formula	symmetry	case	method	result
Al2 La1 O6 Sc1	Fm-3m, no. 225	-	PBEsol	CBM effective mass 0.70 m_e
ordered AlAs0.25Sb0.75	I-42m, no. 121	biaxially strained by +1.2% in the (001) plane	PET-OMAD-S (machine-learned potential)	V/N 27.8 Å³ per atom
ordered MoS1.75Se0.25	Cm, no. 8	-	PBE+D3(BJ)	formation energy -0.96 eV atom⁻¹
HfTa3	Cmmm	+3% uniaxial strain along [001], other dimensions held	PBEsol	DOS near EF (about ±0.2 eV) 1.528 states/eV per atom; E(ε) − E(0) 12.96 meV atom⁻¹; uniaxial normal stress (compression negative) 7.422 GPa